Zn3HgSTe3 (space group No. 38), neutral vacancy on the Te sublattice (V_Te) (next to 4 Zn), 32-atom supercell by DFT (r2SCAN) → calculated largest E_g near the Fermi energy 0.507 eV, calculated occupied-unoccupied gap 0.507 eV
Tl3Sr5 (space group No. 69), neutral vacancy on the Tl sublattice (V_Tl) (10-fold site), 32-atom supercell by hybrid DFT (HSE06) → mean density of states in a window of roughly ±0.4 eV centred on E_F 0.887 states/eV per atom
SnNbTiHf, (110) surface slab, ca. 12 Å thick, outermost tin exchanged for aluminum by DFT-PBEsol → work function 4.40 eV
Au8Co(100) (space group No. 139), film thickness 17.4 Å by DFT-PBEsol (remark: not the ground state; doubtful) → mean density of states in a window of roughly ±0.2 eV centred on E_F 0.770 states/eV per atom, spin polarisation near the Fermi level -65.12 %
ZnMgO2 (space group No. 113), neutral Mg-on-Zn antisite defect (Mg_Zn) (site 1 of 2), 32-atom supercell, elemental reference states by MACE-MPA-0 (machine-learned potential) → formation enthalpy -2.31 eV
CoCrP2 (space group P21/m), Fe substituting for Co, 12.5% Fe by DFT (LDA) → mean density of states in a window of roughly ±0.4 eV centred on E_F 0.669 states/eV per atom
MoTiW2Te8 (space group No. 25), neutral Cu interstitial defect (Cu_i), 24-atom supercell, elemental reference states by rVV10 → formation enthalpy 1.05 eV
InSb (space group No. 63), Co dopant on an In site (Co_In) (site 1 of 2), Co doping level: 8.33% by hybrid DFT (HSE06) → mean density of states in a window of roughly ±0.4 eV centred on E_F 0.357 states/eV per atom
RuNiCo6Rh4 (space group No. 2) by HSE12s (remark: doubtful: the cell isn't fully relaxed) → calculated band gap E_g 0.00 eV
Cr4CoCuS8 (space group No. 216), neutral vacancy on the S sublattice (V_S) (next to 1 Co and 3 Cr), 28-atom supercell, elemental reference states by hybrid DFT (HSE06) (remark: doubtful: it includes the strain energy of another functional's geometry) → formation enthalpy 1.82 eV
AlZr5HfAs2 (space group No. 38) by DFT (r2SCAN) → mean nearest-neighbour (NN) distance of hafnium for a coordination number of 11 3.105 Å
In5Ti2 (space group No. 127), Mn dopant on a Ti site (Mn_Ti), 1 out of 8 by DFT (r2SCAN) (remark: doubtful: the cells may be in different spin or electronic states, so their differences needn't come from the stated change) → substitution energy 0.51 eV
FeMnSi(10-10) (space group No. 189), film thickness 21.8 Å by HSEsol (remark: doubtful: it includes the strain energy of another functional's geometry) → surface formation energy 2.21 J/m^2
WMo3Se2Te6 (space group Cm), neutral Se-on-Te antisite (site 4 of 6), 24-atom cell, from the pure elements by LAK (remark: doubtful: it includes the strain energy of another functional's geometry) → formation enthalpy -0.78 eV
NiPtCa2N (space group No. 123), Pb dopant on a Pt site (Pb_Pt), 1 out of 6 by DFT (r2SCAN) → substitution energy 1.21 eV
Ca2AlGeAs (space group P-1), Pb substituting for As, 1 in 6 by DFT-PBEsol → substitution energy 2.33 eV
Hf4Te3SH4Br4 (space group No. 160) by rev-vdW-DF2 → calculated band gap E_g 1.48 eV
W2S3Se (space group No. 156) by DFT (LDA) → calculated largest E_g near the Fermi energy 0.870 eV, calculated occupied-unoccupied gap 0.870 eV
PtRhScY(110) (space group No. 99), film thickness 11.7 Å by DFT (LDA) → calculated band gap E_g 0.00 eV
Al2CuAgS4 (space group No. 121), Pb dopant on an Al site (Pb_Al), 1 out of 8 by optB86b-vdW → calculated largest E_g near the Fermi energy 0.687 eV, calculated occupied-unoccupied gap 0.000 eV
YLiS2 (space group No. 141) by hybrid DFT (HSE06) → calculated band gap E_g 2.94 eV
Pb2IrLiO6 (space group No. 146), neutral Li self-interstitial (Li_i), 30-atom supercell by hybrid DFT (HSE06) → mean density of states in a window of roughly ±0.4 eV centred on E_F 0.268 states/eV per atom
Al4GaN5 (space group No. 44) by DFT-PBEsol (remark: doubtful: it relaxed to a cell whose proportions differ from the given one's by over 8%) → atomic volume 10.7 Å³/atom
CoRh(110) (space group No. 141), film thickness 5.1 Å by PBEsol+DMFT → calculated band gap E_g 0.00 eV